B27 CuY by HSEsol => D(E) averaged from about 0.4 eV below to about 0.4 eV above E_F 0.570 states/eV per atom